When a (110)-oriented tetragonal Zr₂Ta₂Rh surface [I4/mmm] (4.7 Å thick) is calculated with vdW-DF-C09, the E_vac − EF is 3.72 eV.
When a (010) film of IrRh₂In₃ (≈13-Å-thick layer, film plane {110} in the underlying cubic frame, outermost In exchanged for Zn) is calculated with r2SCAN meta-GGA, the D(E) averaged from about 0.2 eV below to about 0.2 eV above EF is 0.424 states/eV per atom.
When orthorhombic Ti₆TeSe₅ [Cmm2] is calculated with r2SCAN+D3(BJ), the enthalpy of formation is -1.17 eV per atom.
When a (110)-oriented tetragonal Hf₂FeCu surface [P4/mmm] (6.6 Å thick) is calculated with HSE12, the calculated band gap is 0.00 eV.
We ran r2SCAN+D3(BJ) on a sheet of triclinic AuBi₂F₁₂ [P-1] (1 layer thick) and found that its E_vac − EF is 9.47 eV.
When a neutral Al monovacancy (next to 8 Al and 4 Ta) in tetragonal Ta₄Al₅ [I4/mmm] (tantalum-rich, 27 atoms/cell) is calculated with PET-OMat-S (machine-learned potential), the formation energy E_f is 1.58 eV.
When an As-on-Sn substitution in inverse perovskite Sr₃SnO (x_As = 14.3%) is calculated with r2SCAN meta-GGA, the a-axis lattice constant is 5.125 Å, the ⟨dNN⟩ (dopant site, 12-fold coordination) is 3.622 Å and the ΔV_atom/V_atom is -1.240 %.
When a (100)-oriented tetragonal MgAg₂SiS₄ surface [I-42m] (8.2 Å thick) is calculated with MACE-MPA-0+D3(BJ) (machine-learned potential), the surface formation energy is 1.11 J m⁻².